With PBEsol, we obtain for TiTaMo3 (Fmm2) an E_form of -0.1 eV/atom. Calculations on Sr2Au3 (Cmcm) with SG4 (remark: doubtful: it includes the strain energy of another functional's geometry) yield an E_form of -0.6 eV/atom. With HSE06, we obtain for CuAlSTe (Ama2) an E_form of -0.6 eV/atom. With optB86b-vdW, we obtain for Ti3Rh2NiGaAl2 (Amm2) (remark: doubtful: it includes the strain energy of another functional's geometry) an E_form of -0.7 eV/atom. Calculations on MgAg2SnTe3Se (Cm) with PBEsol yield an E_form of -0.3 eV/atom. With MS0, we obtain for SrPbSe2 (R-3m) (remark: doubtful: it includes the strain energy of another functional's geometry) an E_form of -1.3 eV/atom. Calculations on TiAuAl (I4mm) with PET-MAD-S 1.6 (machine-learned potential) yield an E_form of -0.4 eV/atom. With PBEsol, we obtain for CoPdCuSn (P3m1) an E_form of 0.2 eV/atom. Calculations on Ba4Sr2Ca3 (C2/m) with MS1 (remark: doubtful: it includes the strain energy of another functional's geometry) yield an E_form of 0.0 eV/atom. With PBEsol, we obtain for Ba3NiRu2Ir3Sb5As (P1) an E_form of -0.5 eV/atom. Calculations on Ca2Al3Ga5 (C222) with r2SCAN yield an E_form of -0.4 eV/atom. With WC, we obtain for MgHg3SeTe3 (R3m) (remark: doubtful: it includes the strain energy of another functional's geometry) an E_form of -0.3 eV/atom. Calculations on Sc2CoSi2 (C2/m) with LDA (remark: doubtful: it includes the strain energy of another functional's geometry) yield an E_form of -0.9 eV/atom. With MS1, we obtain for Mn3Fe (P63/mmc) (remark: doubtful: it includes the strain energy of another functional's geometry) an E_form of 0.3 eV/atom. With r2SCAN, we obtain for Sr4Cu4Si7Ge (Cm) an E_form of -0.4 eV/atom. Calculations on Cu2CrSe4 (P-42m) with vdW-DF-cx (remark: doubtful: it includes the strain energy of another functional's geometry) yield an E_form of -0.1 eV/atom. With HSE06, we obtain for W3Mo3Cr2N8 (P3m1) an E_form of -0.2 eV/atom. Calculations on In2Se (C2/m) with r2SCAN (remark: doubtful: it includes the strain energy of another functional's geometry) yield an E_form of -0.4 eV/atom. Calculations on a sheet of Bi4Sb2SeTe8 (Cm) (1 layer) with BEEF-vdW (remark: doubtful: it includes the strain energy of another functional's geometry) yield an E_form of -0.2 eV/atom. With SevenNet-0+D3(BJ) (machine-learned potential), we obtain for TaO2I (Cmcm) an E_form of -2.3 eV/atom. Calculations on Sc2RhGeSi (C2/m) with PBEsol yield an E_form of -1.1 eV/atom. With SCAN+rVV10, we obtain for Sr2ScBiO6 (P21/c) (remark: doubtful: it includes the strain energy of another functional's geometry) an E_form of -2.7 eV/atom. In experiments on CdAs2 (I4122), the formation enthalpy is -4.2 kcal/mol, or -0.0607 eV/atom (298 K). With r2SCAN, we obtain for CdAs2 (P41212) an E_form of -0.1 eV/atom. With optB86b-vdW, we obtain for MgZn3Se3Te (R3m) (remark: doubtful: it includes the strain energy of another functional's geometry) an E_form of -0.7 eV/atom. With rVV10, we obtain for NbV2S6 (Cm) an E_form of -1.0 eV/atom. With PBEsol, we obtain for TiPt2 (Immm) an E_form of -0.9 eV/atom. Calculations on ZrTiAs (I4/mmm) with r2SCAN+SOC (remark: doubtful: it includes the strain energy of another functional's geometry) yield an E_form of -1.1 eV/atom. Calculations on SrWO3 (Imma) with PBEsol yield an E_form of -2.5 eV/atom. With HSE06, we obtain for HfTiIr4Ga2 (Cmmm) an E_form of -1.0 eV/atom. Calculations on Sn2TiS4Se2 (C2/m) with LDA (remark: doubtful: it includes the strain energy of another functional's geometry) yield an E_form of -0.7 eV/atom. Calculations on Ca2LuSbO6 (R-3) with MACE-MPA-0 (machine-learned potential) yield an E_form of -2.9 eV/atom. Calculations on MgLa2Zn (P4/mmm) with mBEEF (remark: doubtful: it includes the strain energy of another functional's geometry) yield an E_form of -0.2 eV/atom.